Calculated properties

[r²SCAN+rVV10] OH-terminated amorphous SiO2 (4.1 OH nm⁻²), reaction O-H* + O-Ti(C5H5)(NMe2)2* → (O)2Ti(C5H5)(NMe2)* + HNMe2 (later ligand exchange; following O-H* + TiCp(NMe2)3 → O-Ti(C5H5)(NMe2)2* + HNMe2; the grafted Ti is bonded to one O of the surface), 1.45 nm² cell (remark: one patch of a glass that a learned potential made): ZPE correction to Ea = -0.08 eV, ΔZPE of the reaction to the separated products = -0.01 eV